Computed values

Q: What does HSE06 hybrid DFT give for VW [Cmmm] (in the TaW lattice)?
A: The electronic density of states near the Fermi level (within about 0.2 eV) is 0.842 states/eV per atom and the Fermi-surface average of vF is 5.020 10⁵ m/s.

Q: What does rVV10 give for ZrTi2SSe5 [P3m1]?
A: The electronic density of states near the Fermi level (within about 0.2 eV) is 0.248 states/eV per atom, the modulus of rigidity (Hill average) is 23.46 GPa, the Hill Young's modulus EH is 58.26 GPa, the elastic modulus C11 is 110.8 GPa, the elastic modulus C12 is 26.68 GPa and the elastic modulus C13 is 13.78 GPa.

Task: estimate the HSE12s result for SnGe5C2 [Cmm2] (at 2 GPa).
Answer: electronic density of states near the Fermi level (within about 0.2 eV) 0.066 states/eV per atom

Q: What does vdW-DF-C09 give for Ca2Mg3Pd2 [C2/m] ((001)-plane biaxial strain: +1%)?
A: The electronic density of states near the Fermi level (within about 0.2 eV) is 0.502 states/eV per atom.

Task: estimate the DFT-LDA result for GeNbNi [F-43m].
Answer: electronic density of states near the Fermi level (within about 0.2 eV) 0.956 states/eV per atom and Fermi-surface average of vF 3.021 10⁵ m/s

Task: estimate the SCAN+rVV10 result for CrB [Cmcm].
Answer: electronic density of states near the Fermi level (within about 0.2 eV) 0.592 states/eV per atom and Fermi-surface average of vF 3.649 10⁵ m/s

Task: estimate the HISS result for body-centered tetragonal indium.
Answer: electronic density of states near the Fermi level (within about 0.2 eV) 0.363 states/eV per atom and Fermi-surface average of vF 18.30 10⁵ m/s

Task: estimate the DFT (PBEsol) result for ordered V2CS0.5Se0.5 [P-6m2] (in the Ti4C2SSe lattice).
Answer: electronic density of states near the Fermi level (within about 0.2 eV) 0.775 states/eV per atom

Task: estimate the DFT (PBEsol) result for Ti4RhPd [P4/mmm] (-3% biaxial strain in the (001) plane, other dimensions held).
Answer: electronic density of states near the Fermi level (within about 0.2 eV) 0.618 states/eV per atom, E_strain 33.87 meV atom⁻¹ and average of the two in-plane principal stresses (tension taken as positive) -12.86 GPa

Q: What does SCAN give for AlLuSn [P-6m2]?
A: The electronic density of states near the Fermi level (within about 0.2 eV) is 0.543 states/eV per atom.

Task: estimate the optB88-vdW result for AlB2-type magnesium diboride.
Answer: electronic density of states near the Fermi level (within about 0.2 eV) 0.235 states/eV per atom and Fermi-surface average of vF 8.141 10⁵ m/s

Q: What does HSE03 give for CHf2N3Ti2 [P-3m1] (in the Hf2Zr2CN3 lattice)?
A: The electronic density of states near the Fermi level (within about 0.2 eV) is 0.267 states/eV per atom.